Computed values

Formula & Symmetry & Case & Functional & Lowest q = 0 optical phonon frequency ν$_{opt}$ (minus sign if imaginary) [cm⁻¹] \\
\hline
MnZnSe2 & P-3m1 & - & MACE-MPA-0 (machine-learned potential) & 49.97 \\
Cu-Cd-Sn compound Cu$_{2}$CdSn & P$\bar{6}$m2 & - & DFT-PBE & 91.79 \\
ScHf$_{4}$N$_{5}$ (scandium hafnium nitride) & I4/m & - & MACE-MPA-0 (machine-learned potential) & 103.8 \\
Fe2Ni2AsP & R-3m & - & PET-OMat-S (machine-learned potential) & 140.1 \\
Nb$_{2}$Cr$_{2}$CN & P4mm & - & SevenNet-0 (machine-learned potential) & 98.89 \\
Zn2Al5 & C2/m & - & SevenNet-0 (machine-learned potential) & 63.06 \\
Cs$_{3}$HF$_{2}$ & Immm & - & DFT-PBEsol & 41.22 \\
NaBiSSe & Pmn2$_{1}$ & - & SevenNet-0 (machine-learned potential) & 30.33 \\
Hf3Zr2N5 & Immm & - & DFT-PBEsol & 103.6 \\
3R graphite (C) & - & free-standing 2D crystal, number of layers: 1 & rev-vdW-DF2 & 865.4 \\
SnGeSi4 & Imm2 & - & PET-OMat-S (machine-learned potential) & 76.99 \\
MgInAlO$_{4}$ (magnesium indium aluminum oxide) & R3m & - & MACE-MPA-0 (machine-learned potential) & 118.9 \\
CdInAlO$_{4}$ (cadmium indium aluminum oxide) & R3m & - & MACE-MPA-0 (machine-learned potential) & 71.94 \\
ordered PtGe$_{0.5}$Si$_{0.5}$ & Pmc2$_{1}$ & - & PET-MAD-S 1.6 (machine-learned potential) & -32.46 \\
Co-Cu compound CoCu & R$\bar{3}$m & - & DFT-PBEsol & 134.1 \\
ordered TiSi$_{0.5}$Ge$_{0.5}$ & C2/m & - & PET-MAD-S 1.6 (machine-learned potential) & 63.90 \\